Simulation summary

According to DD-PBE0, Al6Se5S (P3m1) ((0001) in-plane biaxial strain of +3%, no out-of-plane cell relaxation) has a computed smallest direct gap of 2.594 eV.